Simulation summary

compound  space group  system  measured  theory  formation energy [eV per atom]
Zr₃ScC₃O  #38  -  -  DFT-r2SCAN  -1.54
BaOsGa3  Pm-3m  -  -  DFT-r2SCAN  -0.47
PtMgSr  #62  -  -  DFT-r2SCAN  -0.80
Ca₂PI  #166  -  -  DFT-r2SCAN  -1.64
Ca2Sc2O5  C2/m  -  -  DFT-r2SCAN  -3.52
Sr₃B₂S₆  #15  -  -  DFT-r2SCAN  -1.61
GaSe₂  #2  -  -  HSE06+D3  -0.49
GaMg₇  #187  -  -  DFT-r2SCAN  -0.01
Al₄NiYGe₂  #166  -  -  DFT-PBEsol  -0.51
Al₁₆Zn₁₆O₁₅N₁₆Se  #8  -  -  r2SCANh  -1.64
MnK₂Cl₂F₄  #139  -  -  r2SCAN+U+rVV10  -2.48
AlRhSi  #11  -  -  DFT-r2SCAN  -0.59
WAs2  C2/m  -  -  DFT-r2SCAN  -0.07
MoLa₆O₁₂  #148  -  -  DFT-HSE06  -3.26
Sc₃Pa  #187  -  -  DFT-PBEsol  0.03
Ag₃Pt₂  #166  -  -  r2SCAN+rVV10  -0.07
NiAs-type VP  P63/mmc  no spin  VP (P63/mmc): formation enthalpy = -255.2 kJ/mol (298 K)  DFT-r2SCAN  -0.89
Ta₂K₃O₇  #139  -  -  DFT-r2SCAN  -2.60
Tl₃AuBa  #107  -  -  DFT-r2SCAN  -0.41
V₈TiIn₇O₃₂  #12  -  -  DFT-HSE06  -2.20
Co₄CaO₈  #12  -  -  r2SCANh  -1.58
SrUO4  Pbcm  -  formation enthalpy = -1990.8 kJ/mol (β (orthorhombic), 298.15 K, solution calorimetry)  DFT-PBEsol  -3.21
GaFeMgO₄  #91  -  -  DFT-r2SCAN  -2.21
HfIn₂S₃  #11  -  -  r2SCAN+rVV10  -1.11